Calculated properties

r2SCAN+rVV10 gives FeTaSe3 (P21/m) a number of 3d electrons per iron atom in filled states of 6.6, a normalized first moment of the occupied Fe 3d projected density of states about EF of -2.90 eV, a number of 5d electrons per tantalum atom in filled states of 3.8, a number of 4p electrons per selenium atom in filled states of 4.4 and a normalized first moment of the occupied Se 4p projected density of states about EF of -3.36 eV.
r2SCAN+rVV10 predicts that RbPaOS2 (P21/m, #11) has a number of 4p electrons per rubidium atom in filled states of 6.0, a centre of gravity of the occupied Rb 4p states with respect to the top of the valence band of -9.20 eV, a number of 6d electrons per protactinium atom in filled states of 2.3, a centre of gravity of the occupied Pa 6d states with respect to the top of the valence band of -3.16 eV, a number of 5f electrons per protactinium atom in filled states of 1.6 and a centre of gravity of the occupied Pa 5f states with respect to the top of the valence band of -1.39 eV.
DFT (r2SCAN) gives Mg3RuAg2In3 (P-62m, #189) a number of 5p electrons per indium atom in filled states of 2.7 and a normalized first moment of the occupied In 5p projected density of states about EF of -3.04 eV.
r2SCAN+rVV10 predicts that La2ScTe2S2 (I4/mmm, #139) has a number of 5p electrons per tellurium atom in filled states of 4.6, a normalized first moment of the occupied Te 5p projected density of states about EF of -3.47 eV, a number of 3p electrons per sulfur atom in filled states of 4.7 and a normalized first moment of the occupied S 3p projected density of states about EF of -5.02 eV.
DFT (r2SCAN) predicts that CaAg6Ga6 (Immm) has a number of 4d electrons per silver atom in filled states of 9.8, a normalized first moment of the occupied Ag 4d projected density of states about EF of -5.38 eV, a number of 4s electrons per gallium atom in filled states of 1.2, a normalized first moment of the occupied Ga 4s projected density of states about EF of -6.73 eV, a number of 4p electrons per gallium atom in filled states of 2.5 and a normalized first moment of the occupied Ga 4p projected density of states about EF of -3.97 eV.
DFT (r2SCAN) predicts that BaNiRhCu (R3m) has a number of 5p electrons per barium atom in filled states of 6.0, a normalized first moment of the occupied Ba 5p projected density of states about EF of -13.59 eV, a number of 3d electrons per nickel atom in filled states of 8.9, a normalized first moment of the occupied Ni 3d projected density of states about EF of -1.56 eV, a number of 4d electrons per rhodium atom in filled states of 8.6 and a normalized first moment of the occupied Rh 4d projected density of states about EF of -2.15 eV.
DFT (r2SCAN) gives Tl2SrSnO6 (R3, #146) a number of 6s electrons per thallium atom in filled states of 0.8, a centre of gravity of the occupied Tl 6s states with respect to the top of the valence band of -5.00 eV, a number of 6p electrons per thallium atom in filled states of 0.7, a centre of gravity of the occupied Tl 6p states with respect to the top of the valence band of -2.36 eV, a number of 5s electrons per tin atom in filled states of 0.7 and a centre of gravity of the occupied Sn 5s states with respect to the top of the valence band of -5.61 eV.
r2SCAN+rVV10 gives C10H9AgF3N3O3S (P-1, #2) a number of 2p electrons per fluorine atom in filled states of 5.1 and a centre of gravity of the occupied F 2p states with respect to the top of the valence band of -6.15 eV.
DFT (r2SCAN) gives MgTaRu2 (P4/mmm, #123) a number of 5d electrons per tantalum atom in filled states of 3.8, a normalized first moment of the occupied Ta 5d projected density of states about EF of -3.00 eV, a number of 4d electrons per ruthenium atom in filled states of 7.6 and a normalized first moment of the occupied Ru 4d projected density of states about EF of -2.13 eV.
r2SCAN+rVV10 predicts that BiTeI (P63mc, #186) has a number of 6s electrons per bismuth atom in filled states of 2.0, a centre of gravity of the occupied Bi 6s states with respect to the top of the valence band of -10.49 eV, a number of 6p electrons per bismuth atom in filled states of 2.5, a number of 5s electrons per tellurium atom in filled states of 1.9, a centre of gravity of the occupied Te 5s states with respect to the top of the valence band of -10.38 eV and a number of 5p electrons per tellurium atom in filled states of 4.3.
r2SCAN+rVV10 predicts that La6BiSb2Se3 (C2/m, #12) has a number of 5d electrons per lanthanum atom in filled states of 2.0, a number of 4f electrons per lanthanum atom in filled states of 0.2, a normalized first moment of the occupied La 4f projected density of states about EF of -2.05 eV, a number of 6s electrons per bismuth atom in filled states of 1.5, a normalized first moment of the occupied Bi 6s projected density of states about EF of -10.80 eV and a number of 6p electrons per bismuth atom in filled states of 3.6.
DFT (r2SCAN) predicts that SrMg2Pd2 (I4/mmm, #139) has a number of 4d electrons per palladium atom in filled states of 9.7 and a normalized first moment of the occupied Pd 4d projected density of states about EF of -3.00 eV.
DFT (r2SCAN) predicts that Y2Ni3AgSi4 (P-4m2) has a number of 3p electrons per silicon atom in filled states of 3.1 and a normalized first moment of the occupied Si 3p projected density of states about EF of -3.58 eV.
DFT (r2SCAN) gives Ti8IrSn2 (Immm, #71) a number of 3d electrons per titanium atom in filled states of 3.0, a normalized first moment of the occupied Ti 3d projected density of states about EF of -1.51 eV, a number of 5d electrons per iridium atom in filled states of 7.8, a normalized first moment of the occupied Ir 5d projected density of states about EF of -3.96 eV, a number of 5s electrons per tin atom in filled states of 1.4 and a normalized first moment of the occupied Sn 5s projected density of states about EF of -8.43 eV.
DFT (r2SCAN) gives Ti5Ga2P2 (Cmce) a number of 3d electrons per titanium atom in filled states of 3.0, a normalized first moment of the occupied Ti 3d projected density of states about EF of -1.80 eV, a number of 4s electrons per gallium atom in filled states of 1.3, a normalized first moment of the occupied Ga 4s projected density of states about EF of -6.48 eV, a number of 4p electrons per gallium atom in filled states of 2.5 and a normalized first moment of the occupied Ga 4p projected density of states about EF of -2.21 eV.
DFT (r2SCAN) predicts that Ca2Rh3PtSb4 (P-4m2) has a number of 4d electrons per rhodium atom in filled states of 8.6, a normalized first moment of the occupied Rh 4d projected density of states about EF of -2.65 eV, a number of 5d electrons per platinum atom in filled states of 9.2, a normalized first moment of the occupied Pt 5d projected density of states about EF of -3.68 eV, a number of 5s electrons per antimony atom in filled states of 1.6 and a normalized first moment of the occupied Sb 5s projected density of states about EF of -10.24 eV.